* FeF$_2$(OH)(H$_2$O)⁻ (aq), distorted tetrahedral, quintet: B3LYP-D4/C-PCM with no outer waters shortest bond length from Fe to F 1.924 Å, longest bond length from Fe to F 2.003 Å, bond length from Fe to hydroxide 1.922 Å, bond length from Fe to water 2.185 Å